Compound  System  Functional  Remark  Quadrupole coupling constant C_Q of ¹¹⁵In [MHz]
amorphous-phase InGaZnO$_4$  In atom (bonded to 5 O; 3.09 Å from the defect) at an O vacancy (charge 0; the missing O was bonded to 2 In and 1 Ga; nearest metals In at 1.9 Å, In at 1.9 Å, Ga at 3.0 Å, In at 3.1 Å and Ga at 3.5 Å)  HSE06 on r2SCAN geometries  such values missed their lab check, which had only other elements; a learned potential made the glass  293